Compound, System, Method, Remark, Arrhenius activation energy of the reaction from the adsorbed state (400 °C) [eV], Log10 of the rate constant of the reaction from the adsorbed state in s⁻¹ (400 °C), Log10 of the reverse rate constant in s⁻¹ (400 °C), Log10 of the reaction probability per collision (400 °C)
a-SiO2 (4.1 OH/nm²), "reaction O-H* + MoO2Br2 → O-MoO2Br* + HBr at a full inhibitor layer of acetic acid (bound by AcOH + OH* → C2H3O2* + H2O; 3.4 per nm²), 1.45 nm² cell, gas at 10 Pa", transition-state theory on ωB97M-V//r²SCAN+rVV10, not checked against measurements; one patch of a glass that a learned potential made; the slab has a lower form; with estimated vibrations, 1.60, 1.2, 4.5, -9.6